When a complex of substitutional Mg on the Al site and substitutional N on the O site in rhombohedral LaAlO3 in R-3c, #167 is calculated with HSE06, the binding energy of the complex (positive means attraction) for Fermi level at the valence band maximum is 0.87 eV, the binding energy of the complex (positive means attraction) for Fermi level in the middle of the gap is -0.48 eV and the binding energy of the complex (positive means attraction) for Fermi level at the conduction band minimum is -0.48 eV. We ran r2SCAN on La6RuIrPt2 in R3 and found that its Vzz at the Ir nucleus is -4.24 ×10²¹ V/m² and its quadrupole asymmetry parameter for iridium is 0.00. We ran r2SCAN on Y5Pt2In4 in Pbam and found that its Vzz at the Pt nucleus is 32.3 ×10²¹ V/m² and its quadrupole asymmetry parameter for platinum is 0.37. We ran r²SCAN+rVV10 with HSE06 band edges on Fm-3m PbTe(100) on P-4m2 AlInAs2(100) [zincblende (110)] (remark: this method missed its lab check) and found that its valence band lineup (PbTe measured from AlInAs2) is 0.11 eV and its conduction band lineup (PbTe measured from AlInAs2) is -1.09 eV. We ran G0W0 from r²SCAN on hexagonal La2O2S (r2SCAN-optimized structure) and found that its calculated lowest direct bandgap is 4.92 eV. When Hg2AsF6 in C2/m is calculated with r²SCAN+rVV10, the daylight transmission at 10 nm thickness is 85 %. When Ba2IrF8 in C2/m, #12 is calculated with r2SCAN, the magnitude of the Ir spin magnetic moment with spin-orbit coupling is 0.04 Bohr magnetons. When a-Ti0.8Sc0.2O1.9/4H-SiC is calculated with r²SCAN with hybrid band edges (remark: a learned potential made the glass; this method failed a lab check: barrier for electrons), the conduction-band offset ΔEc (Ti0.8Sc0.2O1.9 minus 4H-SiC) is -0.248 eV. When Cu2AuInS4 in I-42m, #121 is calculated with r2SCAN, the Vzz at the Au nucleus is -2.54 ×10²¹ V/m² and the quadrupole asymmetry parameter for gold is 0.00. When ScCo4Al3 in P4/mmm, #123 is calculated with r²SCAN + SOC, the m_orb(Co) for M ∥ [1 −1 0] is 0.029 Bohr magnetons and the m_orb(Co) for M ∥ c is 0.033 Bohr magnetons. When Sc6MnIn2 in P-62m is calculated with r2SCAN, the mean spins by Hirshfeld partitioning (Mn) is 3.54 μB. We ran r²SCAN+rVV10 on antimony(0001) deposited on diamond-type carbon(111) and found that its interfacial distance is 3.27 Å.